We ran PBEsol, harmonic on Sn13In10Ba4 in I-43m, #217 (element: Ba) and found that its PBEsol rms displacement of Ba along one axis at 298 K is 0.419 Å.